First-principles data

Within PBE+U, Cd₂MnS₃ [Imm2] is found to have a mean electron effective mass of 0.13 electron masses.
Ag2Nb2N3F3 [C2] was studied in PBEsol, where its mean electron effective mass equals 1.69 electron masses.
GeHfN₈SiSn₃ [Pm] was studied in PBEsol, where its mean electron effective mass equals 0.23 electron masses.
Within PBE, HgS₂Zn [P3m1] is found to have a mean electron effective mass of 0.08 electron masses.
Within optB86b-vdW, Al₂InN₆Sc₃ [Cm] is found to have a mean electron effective mass of 0.55 electron masses.
Within PBE+D3(BJ), a two-dimensional crystal of PtS₄Sn [P2/m] (1-layer) is found to have a mean electron effective mass of 0.53 electron masses.
Mg2Ge2C2SeS [Fmm2] was studied in BLYP (remark: doubtful), where its mean electron effective mass equals 0.40 electron masses.
Within GFN1-xTB (tight binding), Ge₂Si₉Sn [Cm] (remark: doubtful: the gap is so narrow that the bands may be inverted) is found to have a mean electron effective mass of 0.29 electron masses.
Within rev-vdW-DF2, CdO₄Pb₃ [P4mm] is found to have a mean electron effective mass of 0.50 electron masses.
CdO₈Sn₂Zn₃ [Pm] was studied in PBEsol, where its mean electron effective mass equals 0.16 electron masses.
Within LDA, a two-dimensional crystal of Ga₂SeTe [R3m] (layer count 3) is found to have a mean electron effective mass of 0.13 electron masses.
Within PBEsol, AlNbO₄ [I-4m2] (remark: doubtful) is found to have a mean electron effective mass of 0.53 electron masses.
Within LAK, GeO₈SiSn₂ [P3] is found to have a mean electron effective mass of 0.49 electron masses.
Within rev-vdW-DF2, a two-dimensional crystal of GeSSe₃Sn [Pm] (1-layer) (remark: doubtful: the gap is so narrow that the bands may be inverted) is found to have a mean electron effective mass of 0.37 electron masses.
Within PW91, AlCdGaS₄ [I-4] is found to have a mean electron effective mass of 0.24 electron masses.
In₂N₃Sc [Cmc2₁] was studied in PBE, where its mean electron effective mass equals 0.36 electron masses.
Cs3RbBa4I12 [Pm] was studied in PBEsol, where its mean electron effective mass equals 0.95 electron masses.
HfZrBr4Cl4 [P2] was studied in PBE+D3(BJ) (remark: doubtful), where its mean electron effective mass equals 4.28 electron masses.
ZrGeSi4N8 [Pm] was studied in GFN1-xTB (tight binding) (remark: doubtful: it relaxed to a cell whose proportions differ from the given one's by over 8%), where its mean electron effective mass equals 4.97 electron masses.
Cd₄S₄TeZn [I-4m2] was studied in AM05 (remark: doubtful: the pseudopotential, basis or grid may have caused an error), where its mean electron effective mass equals 0.10 electron masses.
Cs₂KO₈ScV₂ [P3m1] was studied in PBE, where its mean electron effective mass equals 1.28 electron masses.
A sheet of PbBr2 [Pnma] (2 layers) was studied in r²SCAN+rVV10, where its mean electron effective mass equals 0.32 electron masses.
Within PBE+D3(BJ), GaIn₅Se₃Te₃ [Cm] (remark: doubtful: the gap is so narrow that the bands may be inverted) is found to have a mean electron effective mass of 0.05 electron masses.
Within PW91, BiKNaNbO₆ [F-43m] is found to have a mean electron effective mass of 0.26 electron masses.